We ran DFT (r2SCAN) on BaCuGa in P63/mmc and found that its shear modulus G is 7 GPa and its elastic modulus is 19 GPa.

We ran DFT (r2SCAN) on As1 Ga2 Ge1 P3 Zn1 in Cmc2_1 and found that its shear modulus G is 54 GPa and its elastic modulus is 132 GPa.

When Ac3 N1 Sb2 in Pnma is calculated with DFT (r2SCAN), the shear modulus G is 29 GPa and the elastic modulus is 71 GPa.

When Pd3In7 in Im-3m is calculated with DFT (r2SCAN), the shear modulus G is 43 GPa and the elastic modulus is 111 GPa.

We ran r2SCAN+rVV10 on Pt1 Te2 Y2 in P-3m1 and found that its shear modulus G is 7 GPa and its elastic modulus is 18 GPa.

When AgIn3Se5 in C2221 is calculated with r2SCAN+rVV10, the shear modulus G is 13 GPa and the elastic modulus is 36 GPa.

We ran DFT (r2SCAN) on Li1 Ni1 Sn1 in Pnma and found that its shear modulus G is 28 GPa and its elastic modulus is 71 GPa.

We ran r2SCAN+rVV10 on Bi4 O32 Tl1 V5 W4 in P1 and found that its shear modulus G is 46 GPa and its elastic modulus is 115 GPa.

We ran DFT (r2SCAN) on Be1 Ir1 Sr2 in R3m and found that its shear modulus G is 12 GPa and its elastic modulus is 31 GPa.

We ran DFT (r2SCAN) on Ge1 Ir2 Ni3 Sb1 Zn4 in P3m1 and found that its shear modulus G is 35 GPa and its elastic modulus is 97 GPa.

We ran DFT (r2SCAN) on Ag1 Mg3 in P6_3/mmc and found that its shear modulus G is 27 GPa and its elastic modulus is 69 GPa.

When Na14Li in P42/mnm is calculated with DFT (r2SCAN), the shear modulus G is 3 GPa and the elastic modulus is 8 GPa.